Computed values

At the r2SCAN+rVV10 level, a free-standing (110) film of 6 cation layers cut from tetragonal (P42/nmc) Hf0.5Zr0.5O2 (indexed on a 3.6 × 3.6 × 5.2 Å cell, Hf and Zr in alternate planes, with 4 H2O taken up on each face per 26 Å² cell) (remark: not checked against measurements; some molecules are loosely bound and turn easily; sensitive to the arrangement of H; the k-mesh can miss a band edge) shows an ionisation energy (mean of both faces) of 6.55 eV, an electron affinity (mean of both faces) of 1.75 eV and a calculated band gap (counting any surface states) of 4.81 eV. According to one-shot HSE06 on r2SCAN+rVV10 orbitals and geometries, an isolated slab with 6 metal-atom layers built from bulk ferroelectric Pca21 ZrO2 in the (100) orientation (polar axis: c, supercell: 1x2, adsorbates: none) (remark: this method missed its lab check; the k-mesh can miss a band edge) has an ionisation energy (from the bulk band edge, mean of both faces) of 8.53 eV. At the r2SCAN+rVV10 level, a free-standing (100) slab of antipolar orthorhombic (Pbca) HfO2 with 6 cation layers (hkl in the 10.0 × 5.2 × 5.0 Å cell setting, 1 NH3/26 Å² adsorbed on each face) (remark: the same calculation in HSE06 missed its lab check; sensitive to the arrangement of H; the k-mesh can miss a band edge) shows an ionisation energy (from the bulk band edge, mean of both faces) of 5.83 eV.